Q: What does r2SCAN+rVV10 give for a surface O atom (bonded to 3 Al, and to In of the adsorbate; 0.2 Å below the adsorbate-free surface's top heavy atom; one of 3 alike) beside reacted InMe3 (split into CH3In (on O) and 2 × CH3 (on Al)) on clean α-Al₂O₃(0001) slab (0.73 nm⁻² coverage) (remark: other products may be lower)?
A: The shortest O–Al bond length is 1.78 Å, the largest bond length d(O–Al) is 1.98 Å and the distance from surface O to the bonded In atom of the adsorbate is 2.17 Å.